Computed values

## clean Mo(110), trimethylindium adsorbed, slab cell with a surface area of 1.12 nm²
optB88-vdW//r²SCAN+rVV10 results
remark: not checked against measurements
adsorption energy of the intact molecule, negative when bound: -0.58 eV

## gaseous TiCl2(OH), name: dichloro(hydroxo)titanium
binary-encounter-Bethe (BEB) theory on Hartree-Fock orbitals with an ωB97M-V threshold results
remark: not checked against measurements; Hartree-Fock's electronic state may differ from DFT's
total electron impact ionisation cross-section at 70 eV: 11.6 Å²
total electron impact ionisation cross-section at 100 eV: 11.2 Å²
total electron impact ionisation cross-section at 200 eV: 8.98 Å²
total electron impact ionisation cross-section at 500 eV: 5.32 Å²
total electron impact ionisation cross-section at 1000 eV: 3.24 Å²

## atomic F adsorbed on Si(111), with one OH on each top Si atom, adsorbate surface density 0.87 × 10¹⁸ m⁻²
r²SCAN+rVV10 results
remark: not checked against measurements; an idealized termination; a bond of the surface opens
adsorption energy (negative if bound): -3.80 eV
binding energy relative to ½ F2 (negative = more stable than ½ F2): -2.93 eV

## epitaxial Zr lattice-matched in-plane to TiN(111), with a full layer of O at the positions of the next N atoms
r²SCAN+rVV10 results
ε = (a∥ − a0)/a0, with a0 from the film's own hcp (0001): -7.6 %

## hydroxylated wurtzite ZnO(0001), with 5.6 bridging OH per nm², surface Zn atom (bonded to 3 O, and to O of the adsorbate; 1.4 Å below the adsorbate-free surface's top heavy atom) beside the adsorbed product of the step OH* + CF3COOH → O2CCF3* + H2O, coverage 0.92 per nm²
HSE06 ΔSCF on r²SCAN+rVV10 geometries results
remark: its lab check passed, but had no case like this; the slab has an unscreened polarization field; the slab's own field lowers the top's lines by roughly 0.2 eV against the substrate's; its calibration, in a metal, may not carry over; the product may have lower forms
Zn 2p3/2 core-level binding energy (CLBE, from the surface's pre-adsorption vacuum level, aligned to one measured peak): 1024.28 eV

## the gas-phase dissociative ionization e⁻ + GaMe(hfac) → GaMe + hfac⁺ (rearranged) + 2 e⁻, hfac: hexafluoroacetylacetonato
ωB97M-V//ωB97X-D3(BJ) results
remark: not checked against measurements
0 K thermochemical limit for the reaction: 13.23 eV

## Cu_6 on α-cristobalite SiO2(101) with 4.9 Cl/nm², most stable cluster geometry obtained, surface reaction not included
HSE06+D3(BJ)//r²SCAN+rVV10 results
remark: the same calculation in r2SCAN+rVV10 missed its lab check; rests on an intact structure that is metastable against reacting with the surface
fragmentation energy into adsorbed clusters of 4 and 2 atoms: 1.87 eV

## B-Ta2O5 [C2/c], Gd at the Ta position (GdTa)
r2SCAN results
nearest-neighbour distance dNN of Gd (neighbour: O), charge 0: 2.11 Å
off-center displacement of Gd (charge state 0): 0.39 Å
nearest-neighbour distance dNN of Gd (neighbour: O), charge -1: 2.14 Å
off-center displacement of Gd (charge state -1): 0.16 Å
nearest-neighbour distance dNN of Gd (neighbour: O), charge -2: 2.12 Å
off-center displacement of Gd (charge state -2): 0.13 Å